formula & system & theory & remark & mean d_N-Cu at the adsorbate-surface interface [Å] & mean net Bader charge of the largest adsorbed fragment per molecule [e] & change in the cell's dipole moment from the uninhibited surface (positive if its positive end points outward) [e Å] \\
\hline
clean (111) facet of Cu & full inhibitor layer of butylamine (bound by BuNH2 → C4H10N* + ½ H2), 1.48 nm² cell, 6.1 molecules per nm² & r2SCAN+rVV10 & the full layer is unfavourable at 200 °C and 100 Pa & 1.99 & -0.48 & 1.58 \\